First-principles data

Task: estimate the SevenNet-0 (machine-learned potential) result for rhombohedral Ga2In3As2Sb3 (space group #160).
Answer: bulk modulus B_0 40 GPa

Task: estimate the DFT-PBEsol result for hexagonal tantalum niobium nitride (TaNb5N6) (space group #189).
Answer: bulk modulus B_0 345 GPa